Computed values

At the PET-MAD-S 1.6+D3(BJ) (machine-learned potential) level, a sheet of ZrPtS2Se2 (space group Pm) (1 layer) shows an E_form of -0.9 eV/atom.

According to DFT-PBE, LaYNb2O8 (space group P2) has an E_form of -3.2 eV/atom.

At the DFT-PBEsol level, Pt2Ni5 (space group #166) shows an E_form of 0.0 eV/atom.

At the DFT-PBE level, WMoS3O (space group #38) (remark: doubtful: it includes the strain energy of another functional's geometry) shows an E_form of -0.7 eV/atom.